First-principles data

formula & space group & method & gap slope with pressure [meV/GPa] & calculated gap slope with log volume [eV] & calculated least direct gap slope with log volume [eV] & hydrostatic bulk modulus [GPa] \\
\hline
K₃Ag₃Ta₂Se₈ & C2/c, monoclinic & r2SCAN+rVV10 & -47.9 & 0.92 & 0.92 & 19.1 \\